Calculated properties

formula, space group, case, functional, remark, result
CaIr2B2(010) surface, #70, slab thickness = 4.6 Å, HSE, doubtful: it includes the strain energy of another functional's geometry, surface energy γ 1.99 J/m2
FrNaH2, P4/nmm, "(100) surface, 9.0 Å film", HISS, -, calculated direct band gap 3.705 eV
Sc2TiMnSi2(001) surface, #115, slab thickness = 7.0 Å, MS0, doubtful, magnetic moment per atom 0.23 Bohr magnetons per atom
ScCuGe, #189, "In-on-Ge substitution (In_Ge) (next to 6 Cu and 3 Sc), dopant: In, 11.1%", r²SCAN, -, average DOS within approximately ±0.4 eV of the Fermi level 0.253 states/eV per atom